DFT results

crystal, space group, theory, L* (CIELAB colour), CIE 1976 a* coordinate, CIELAB yellow-blue coordinate b*, metric chroma C*ab
orthorhombic intermetallic ScZr3, "Pmmn, orthorhombic", r²SCAN, 82, -1, 1, 1
orthorhombic intermetallic TaNbNi, "Ima2, orthorhombic", r²SCAN, 81, 0.00, 6, 6
monoclinic Sc3MgO (scandium magnesium oxide), "Cm, monoclinic", r²SCAN, 77, 1, 5, 5
tetragonal intermetallic NiRhSn4, "P4/mmm, tetragonal", r²SCAN, 81, -4, 4, 6